adlayer of N(CH3)3 on Al-terminated D023-ZrAl3(110), lateral cell area: 1.47 nm²
functional: RPBE//rev-vdW-DF2
remark: not checked against measurements
coverage-averaged adsorption energy at 0.7/nm², per adsorbate, negative when stable: -0.39 eV
coverage-averaged adsorption energy at 1.4/nm², per adsorbate, negative when stable: -0.32 eV
coverage-averaged adsorption energy at 2.0/nm², per adsorbate, negative when stable: -0.15 eV
coverage-averaged adsorption energy at 2.7/nm², per adsorbate, negative when stable: -0.05 eV

thermal (plasma-free) ALD of Rh on Rh(111), Rh(acac)(CO)2 + O3 chemistry, doses: 10 Pa for 2 s then 100 Pa for 10 s, with 5 s purges, acac: acetylacetonate
functional: a mean-field microkinetic model on r²SCAN+rVV10//rev-vdW-DF2 (worse than guessing on published processes)
remark: this model missed its lab check; the model has no sink for the precursor's carbon, so any that stays limits growth; the slab's lower magnetic state isn't used; unlimited, CVD-like growth from an endless supply of gas, with solid C favoured
net areal density of Rh atoms added per cycle at 400 °C: 20 atoms/nm²

amorphous InGaZnO4 (cooled at 270 K/ps), In atom (bonded to 5 O; to 6 O without the defect; 2.35 Å from the defect) at an O vacancy holding one H (charge +1; as H on metal; the missing O was bonded to 2 In and 1 Zn; nearest metals Zn at 1.9 Å, In at 2.1 Å, In at 2.3 Å, Ga at 3.2 Å and Ga at 3.3 Å)
functional: HSE06 on r²SCAN geometries
remark: such values missed their lab check, which had only other elements; a learned potential made the glass
¹¹⁵In quadrupole coupling C_Q (eQV_zz/h): 233 MHz

ferroelectric Pca2_1 Hf0.5Zr0.5O2(001) film sandwiched between Ti-terminated TiN(111) electrodes under short-circuit conditions, 8 cation planes thick, ordered alloy, rock-salt TiN strained to fit the film, abrupt single-domain model, polarization counted from cubic fluorite, polarized from bottom to top, with one O vacancy between cation planes 7 and 8 from the bottom, on a site that is threefold in the bulk, one per 79 Å², neutral cell, planes counted from the interface that the polarization points away from
functional: r²SCAN+rVV10
remark: not checked against measurements; the film became distorted at an interface
local band energy relative to EF in cation plane 7, with the defect minus without: 0.23 eV
local band energy relative to EF in cation plane 8, with the defect minus without: 0.17 eV

F-adsorbed Ir(111) (θ = 11.8 F/nm², initially adsorbate-free surface), reaction F(g) → F(surface), A = 0.76 nm² per surface cell
functional: rev-vdW-DF2//r²SCAN+rVV10
remark: r2SCAN+rVV10 missed its lab check
coverage-averaged reaction energy, 0 → this coverage: -3.58 eV

In–Sb bond cleavage in InCl2(H2O)-SbH2 (a cluster model of InSb) by HF in aqueous solution, with 3 extra explicit water molecules and 1 M etchant, route where the new group first attaches to the metal
functional: ωB97M-V/C-PCM//B3LYP-D4
remark: this method missed its lab check; the change with temperature is unreliable; the metal has fewer neighbors than in many solids, so may react far more easily than its film; the metal may hold too few waters; ωB97M-V's barriers on metals are below measured ones
log10 of the reaction rate per bond in 1/s from the Eyring equation at 80 °C with 1 M etchant: -6.7

β-silicon nitride (No. 176), interstitial C (C_i), μ_tot(q = 0) = 2 μB, μ_tot(q = -1) = 1 μB
functional: DD-r²SCAN
remark: such values missed their lab check
structural relaxation energy of the q = 0 state from the atomic positions of the q = -1 state: 1.66 eV
electron–phonon coupling strength (Huang–Rhys factor) in charge state 0, from the geometry of charge state -1: 35
ħω_eff, charge state q = 0, along the 0/-1 configuration coordinate: 44 meV
structural relaxation energy of the q = -1 state from the atomic positions of the q = 0 state: 1.38 eV
electron–phonon coupling strength (Huang–Rhys factor) in charge state -1, from the geometry of charge state 0: 22
ħω_eff, charge state q = -1, along the 0/-1 configuration coordinate: 59 meV

Ta(CH3)2Cl2_ads → Ta(CH3)2Cl_ads + Cl_ads on silicon-terminated TaSi2(10-12)
functional: rev-vdW-DF2
remark: this method missed its lab check; the surface itself rearranges
forward activation barrier from the adsorbed reactant: 0.43 eV

uncovered (0001) face of ruthenium, C atom (bonded to 2 H, C and Ga, and to Ru of the surface; one of 3 alike) of intact adsorbed GaEt3, 0.99 nm⁻² coverage
functional: PBEsol ΔSCF on r²SCAN+rVV10 geometries
remark: its lab check passed, but had no case like this; at best metastable, as a reacted form is lower
C 1s core-electron binding energy (CEBE) from EF on a scale anchored to one measured line: 283.61 eV

Al-Mo compound Al8Mo3 (No. 12), missing Al atom (v_Al), mult. 4, site sym. m, lowest such form obtained, beta = 101°
functional: r²SCAN + dilute-defect thermodynamics
remark: this method missed its lab check on diffusion in compounds; uses lower magnetic states in which it wasn't relaxed
apparent activation energy of defect formation at 300 °C in the perfectly stoichiometric compound: 2.13 eV
effective formation energy at 300 °C with 0.2 at.% excess Al: 2.71 eV
effective formation energy at 300 °C with 0.2 at.% excess Mo: 1.61 eV

silica (No. 152), low-quartz structure, uniaxial strain ⊥ (0001), laterally clamped
functional: r2SCAN meta-GGA
in-plane normal stress along [2-1-10] at maximum stress (tension positive): 13.4 GPa
normal stress σ acting in the plane at 90° to [2-1-10], at the highest point of the stress-strain curve (σ > 0 in tension): 13.4 GPa
smallest silicon–oxygen separation at maximum stress between atoms that were neighbours at zero strain: 1.74 Å
maximum Si–O bond length at peak stress (bonds as defined in the unstrained crystal): 1.84 Å

CH2CH(a) → CH2(a) + CH(a) on the (110) face of CsCl-prototype RuSi terminated by both Ru and Si
functional: harmonic transition-state theory on RPBE//rev-vdW-DF2
log10 of the forward rate coefficient in s⁻¹ at 200 °C: -3.8
log10 of the forward rate coefficient in s⁻¹ at 300 °C: -0.9
log10 of the forward rate coefficient in s⁻¹ at 400 °C: 1.2
log10 of the reverse rate coefficient in s⁻¹ per surface site at 300 °C, for unit coverages of the reacting species: 7.7

clean (100) surface of Si0.5Ge0.5 with p(2×2) ordering of buckled dimers, reaction GeCl4 → GeCl3* + Cl*, slab cell with a surface area of 1.22 nm²
functional: rev-vdW-DF2//r²SCAN+rVV10
remark: r2SCAN+rVV10 missed its lab check on barriers; a lower path may exist; one random arrangement of the alloy
activation energy from the adsorbed state: 0.18 eV
energy of the transition state with respect to the separated reactants: -0.27 eV

the Σ5 (210) twin boundary in B20 CoSi
functional: r2SCAN meta-GGA
remark: not checked against measurements
excess energy of the grain boundary per unit area: 1.029 J/m^2
areal excess volume: 0.17 Å

gaseous AuCl(NH3), name: amminechlorogold
functional: ωB97M-V//ωB97X-D3(BJ)
remark: not checked against measurements
vertical ionization energy: 9.15 eV
adiabatic ionization energy (AIE): 9.09 eV
EA_v: 0.26 eV
adiabatic electron affinity (AEA) with the anion as a loose complex of fragments: 0.39 eV
VDE of the anionic complex of weakly interacting fragments: 2.47 eV

amorphous In-Zn oxide (In:Zn = 5:1), O atom (of a hydroxyl; neighbours In at 2.14 Å (which has 5 O), Zn at 2.46 Å (5 O), In at 2.48 Å (6 O), In at 2.52 Å (6 O); H at 1.012 Å; 1.01 Å from the defect) at interstitial H (charge -1; as a hydroxyl; nearest metals In at 2.6 Å, In at 2.7 Å, In at 2.8 Å, In at 2.9 Å and In at 2.9 Å)
functional: r2SCAN meta-GGA
remark: not checked against measurements; a learned potential made the glass; it may ionize in a larger cell; metals trap two of the electrons, and in HSE06 such forms are almost never as stable as charge +1; includes a lasting rearrangement of the glass; without the cell's charged background, about 0.2 eV higher per unit of positive charge; with the core hole its sign may differ
O 1s binding energy shift without final-state effects, relative to the O average in the defect-free film: 0.95 eV
O 1s binding energy shift without final-state effects, relative to the same atom in the absence of the defect: 0.76 eV

Si at the Cu/TaN coincidence phase boundary, (111) plane of Cu against the Ta-terminated (0001) plane of WC-type TaN, 1 solute per 0.66 nm², 4:3 surface unit cell match, twist angle 30°, TaN strain -0.6% and -0.6%
functional: RPBE
remark: the same calculation in r2SCAN missed its lab check; an idealized interface, with no sites tried inside the TaN; the conductor would break within itself first
effect of solute on work of separation, per solute atom, Rice-Wang (positive = cohesion-enhancing, negative = embrittling), Cu-side fracture surface carrying the solute: 0.24 eV

HZO (No. 4), Cu incorporated on the Hf sublattice (Cu_Hf), chemically ordered alloy
functional: r2SCAN meta-GGA
remark: the spin is unsure
number of unpaired electrons per defect of charge +3: 2
number of unpaired electrons per defect of charge +1: 2
number of unpaired electrons per defect of charge -1: 2
number of unpaired electrons per defect of charge -2: 1
number of unpaired electrons per defect of charge -3: 0.0
μ_Cu in the PAW sphere at defect charge state q = +3: 0.00 μ_B

FE Hf0.5Zr0.5O2(001) (Pca2_1) between (001)-oriented tantalum plates with no voltage across them, 8 cation layers thick, ordered alloy, bcc Ta strained to match the film, abrupt interfaces, single domain, polarization referenced to cubic fluorite
functional: r²SCAN+rVV10
remark: this method missed its lab check; includes any change in the interface's bonding
electron barrier with polarization pointing away from the electrode minus that with it pointing toward the electrode: 0.35 eV
thick-film-scaled change in the interfacial barrier EC − EF on ferroelectric switching (P away from minus toward the electrode): 0.38 eV
effective screening length λ: 0.030 Å

gaseous Ge(OEt), name: ethoxogermanium
functional: r²SCAN-D4//ωB97X-D3(BJ)
remark: not checked against measurements
vertical ionization energy: 6.91 eV
adiabatic ionization energy (AIE): 6.45 eV
EA_v: 0.66 eV
electron affinity (adiabatic): 0.82 eV
vertical electron detachment energy of the anion: 0.94 eV

the gas-phase oxidative addition IrCp(CO) + CH3OH → IrH(CH3O)Cp(CO)
functional: transition-state theory with Eckart tunneling on ωB97M-V//ωB97X-D3(BJ)
remark: this method missed its lab check on rates; needs a change of spin, so may be far slower; overstated, as the saddle lies below the reactants; may be far slower at low pressure; a path in another spin may be far faster; strong spin-orbit coupling is left out
log10 P_rxn (per collision, singlet channel, T = 100 °C, high-pressure limit): -1.5
log10 P_rxn (per collision, singlet channel, T = 200 °C, high-pressure limit): -2.5
log10 P_rxn (per collision, singlet channel, T = 300 °C, high-pressure limit): -3.1
log10 P_rxn (per collision, singlet channel, T = 400 °C, high-pressure limit): -3.5

Si(100)-(2×1) surface made up of H–Si–Si–NH2 dimers with all NH2 groups on one side of the row, band of the antisymmetric N-H stretch of NH2 bonded to Si (3 modes per cell) at the reacting site before the step N-H* + SiMe3(NMe2) → N-SiMe3* + HNMe2, A_cell = 1.2 nm²
functional: r²SCAN+rVV10
average interatomic distance in the bonds that stretch: 1.013 Å
Cartesian spring constant between the bonded atoms along the internuclear axis: 41.3 eV/Å²

amorphous In2O3 (a-In2O3), In atom (bonded to 6 O; 3.66 Å from the defect) at an O vacancy holding one H (charge -1; as H on metal; the missing O was bonded to 3 In; nearest metals In at 1.4 Å, In at 1.9 Å, In at 2.3 Å, In at 3.1 Å and In at 3.8 Å)
functional: HSE06 on r²SCAN geometries
remark: such values missed their lab check, which had only other elements; a learned potential made the glass; metals trap two of the electrons, and in HSE06 such forms are almost never as stable as charge +1; the sign means little, as η is near 1
¹¹⁵In quadrupole coupling C_Q (eQV_zz/h): 123 MHz

hexagonal La2O3 (P-3m1), Al on La's site, charge -1, spin 1/2, about Cs symmetry, nucleus: O with 4 La at 2.32 to 2.43 Å, 2.43 Å from the atom with the most spin, mean of 2 alike
functional: DD-PBE0 on HSE06 geometries
remark: the cell is far too small for this state
isotropic part of the ¹⁷O hyperfine tensor: -1.95 MHz
anisotropic part b of the ¹⁷O hyperfine interaction (A∥ = a_iso + 2b): -3.90 MHz
eQV_zz/h at the ¹⁷O nucleus: 0.94 MHz
local spin population from Voronoi analysis: 0.075 electrons